clean W(110) surface, reaction MoF6 → MoF5* + F* at a full inhibitor layer of butylphosphonic acid (bound by BuPO3H2 → PC4H10O3* + ½ H2; 5.4 per nm²), in-plane cell area 1.48 nm², pressure of the gas 10 Pa by transition-state theory on r2SCAN+rVV10 (remark: not checked against measurements; each molecule is taken to wait as the bound ion; from a constrained structure, not a true saddle; the adsorbed precursor is ionized, so this holds only at about one per cell; the inhibitors move aside, over an unknown barrier; the top may be a constrained point on the way into the layer; with estimated vibrations) → log10 of the first-order pre-exponential factor for reaction of the adsorbed species in s⁻¹ at 400 °C 12.0, log10 of the forward rate constant from the adsorbed state (s⁻¹) at 400 °C 0.7